r2SCAN gives In<sub>3</sub>Ag<sub>4</sub>MgSr<sub>2</sub> (P-4m2) a strontium 4d density of states at the Fermi energy per eV per strontium atom of 0.67, a silver 4d density of states at the Fermi energy per eV per silver atom of 0.061, an indium 5s density of states at the Fermi energy per eV per indium atom of 0.051 and an indium 5p density of states at the Fermi energy per eV per indium atom of 0.89.
r2SCAN+rVV10 gives Am<sub>2</sub>AgCl<sub>8</sub> (C2/m) a NN Ag–Cl separation of 2.55 Å and a NN Am–Cl separation of 2.72 Å.
r2SCAN+rVV10 shifted to the HSE06 gap gives MoBr6 (R-3) a RI (long-wavelength limit) of 3.68, an optical dielectric constant of 13.5, an index of refraction n for 589 nm light of 1.83, a long-wavelength birefringence of 0.317, a birefringence Δn at 589 nm of 0.354 and an E<sub>onset</sub> (direct absorption, α = 1/μm) of 0.81 eV.
r2SCAN gives Pd4Cu7Ag (P-1) a palladium 4d density of states at the Fermi energy per eV per palladium atom of 0.27, a copper 3d density of states at the Fermi energy per eV per copper atom of 0.11 and a silver 4d density of states at the Fermi energy per eV per silver atom of 0.059.
r2SCAN gives Au<sub>3</sub>Yb<sub>7</sub> (P6<sub>3</sub>mc) (remark: metallic, and in good metals electrons carry most of the heat) a Pugh's ratio B/G of 3.09, a longitudinal sound velocity of 2.30 km s⁻¹, a transverse elastic wave velocity v<sub>t</sub> of 1.09 km s⁻¹, a Debye-averaged speed of sound of 1.23 km s⁻¹, a T<sub>Debye</sub> of 120 K and a κ<sub>ph</sub>,min of 0.27 W/(m K).
r2SCAN gives Fe<sub>2</sub>Ca<sub>9</sub>N<sub>8</sub> (C2/m) an atomic volume of 17.1 A^3/atom.
r2SCAN predicts that Hf2Be17 (R-3m) has an atomic volume of 9.2 A^3/atom.
r2SCAN gives Au<sub>8</sub>Ag<sub>4</sub>Sb (Pmm2) a (ρλ)_max (worst transport axis) of 23.0 ×10⁻¹⁶ Ω m².
r2SCAN gives Ti6Nb2Bi (P21/m) a magnetic moment per atom of 0.00 μB/atom.
r2SCAN shifted to the HSE06 gap predicts that RhCuNaF<sub>6</sub> (P4<sub>2</sub>nm) has an index of refraction at 589 nm for light polarized perpendicular to the c-axis of 1.75 and a refractive index for 589 nm light polarised parallel to the c-axis of 1.80.
r2SCAN+rVV10 gives Ag4AuTe5 (I4/m) a fraction of daylight transmitted by a 10-nm-thick film of 71 %, a bandwidth of hyperbolic dispersion of 0.00 eV and an average interband dielectric loss factor ε″ over the 800–2500 nm band of 38.
r2SCAN gives Ta<sub>2</sub>Se<sub>3</sub> (P2<sub>1</sub>/m) an electronic density of states at the Fermi level N(E<sub>F</sub>) of 0.38 per eV per atom.